First-principles data

GaAlPSb(11-20) in P3m1, 8.2 Å thick / HSE06+D3(BJ) / calculated energy gap: 1.85 eV